Simulation summary

- Mn4AlSnGe (C2/m): r²SCAN largest atomic magnetic moment 3.51 μB, magnetization 0.00 T, abs((N_↑ − N_↓)/(N_↑ + N_↓)) at EF 0.00 %, energy of the lowest non-ferromagnetic order relative to the ferromagnetic state -105 meV per magnetic atom
- Ti3Mo2Mn4Al3C6 (Cmcm): r²SCAN largest atomic magnetic moment 2.14 μB, magnetization 0.00 T, abs((N_↑ − N_↓)/(N_↑ + N_↓)) at EF 0.00 %, energy of the lowest non-ferromagnetic order relative to the ferromagnetic state -79 meV per magnetic atom
- CaTi5Ag (P21/m): r²SCAN largest atomic magnetic moment 0.71 μB, magnetization 0.01 T, abs((N_↑ − N_↓)/(N_↑ + N_↓)) at EF 9 %
- NiPd2O3 (Pm): r²SCAN largest atomic magnetic moment 1.62 μB, magnetization 0.00 T, abs((N_↑ − N_↓)/(N_↑ + N_↓)) at EF 0.00 %, energy of the lowest non-ferromagnetic order relative to the ferromagnetic state -108 meV per magnetic atom